Simulation summary

When Fe3CoB2 (Fmm2) is calculated with PBEsol, the near-Fermi-level density of states (DOS, window half-width ≈ 0.2 eV) is 0.721 states/eV per atom, the spin polarisation of the electronic states near the Fermi level is -3.22 %, the modulus of rigidity (Hill average) is 155.3 GPa, the polycrystalline Young's modulus (Hill) is 391.8 GPa, the largest atomic spin magnetic moment is 1.832 μ_B and the Poisson's ratio from the Hill-averaged bulk and shear moduli is 0.262.

We ran WC on BaCdAl (I4/mmm) and found that its near-Fermi-level density of states (DOS, window half-width ≈ 0.2 eV) is 0.647 states/eV per atom.

We ran r2SCAN on Co2SnSi2 (P-3m1) and found that its near-Fermi-level density of states (DOS, window half-width ≈ 0.2 eV) is 0.343 states/eV per atom.

When MnRh2Al3 (P4/mmm) (biaxial ε∥ = +0.75%, (001) plane) is calculated with PBEsol, the near-Fermi-level density of states (DOS, window half-width ≈ 0.2 eV) is 0.479 states/eV per atom, the spin polarisation of the electronic states near the Fermi level is -64.97 %, the largest atomic spin magnetic moment is 1.701 μ_B, the strain energy per atom is 1.586 meV/atom and the ⟨σ∥⟩ (tension positive) is 2.310 GPa.

We ran r2SCAN+D3(BJ) on CaSn2Sb (P4/mmm) (biaxial ε∥ = -3%, (001) plane) and found that its near-Fermi-level density of states (DOS, window half-width ≈ 0.2 eV) is 0.481 states/eV per atom and its ⟨σ∥⟩ (tension positive) is -1.981 GPa.

We ran r2SCAN on WTaTiC3 (P-6) and found that its near-Fermi-level density of states (DOS, window half-width ≈ 0.2 eV) is 0.901 states/eV per atom.

We ran HSE06 on Y2Pt6B (Fm-3m) and found that its near-Fermi-level density of states (DOS, window half-width ≈ 0.2 eV) is 0.605 states/eV per atom.

When TaVCo2Sb2 (P-4m2) is calculated with optB86b-vdW+SOC, the near-Fermi-level density of states (DOS, window half-width ≈ 0.2 eV) is 0.849 states/eV per atom, the largest atomic spin magnetic moment is 1.766 μ_B and the largest single-atom μ_orb (magnitude) is 0.033 μ_B.

We ran r2SCAN+D3(BJ) on Ca3MgCu2 (P4/mmm) (under biaxial strain of +1% in the (100) plane, other dimensions fixed) and found that its near-Fermi-level density of states (DOS, window half-width ≈ 0.2 eV) is 0.785 states/eV per atom, its strain energy per atom is 1.280 meV/atom and its ⟨σ∥⟩ (tension positive) is 0.783 GPa.

When ScCu4ZnAl2 (P4/mmm) is calculated with SG4, the near-Fermi-level density of states (DOS, window half-width ≈ 0.2 eV) is 0.387 states/eV per atom.

When Sr2Ir3Au (R-3m) is calculated with HSE06, the near-Fermi-level density of states (DOS, window half-width ≈ 0.2 eV) is 0.657 states/eV per atom.

When SrAg2Ga (R-3m) is calculated with BLYP, the near-Fermi-level density of states (DOS, window half-width ≈ 0.2 eV) is 0.517 states/eV per atom and the average electron speed at the Fermi level is 6.525 10⁵ m/s.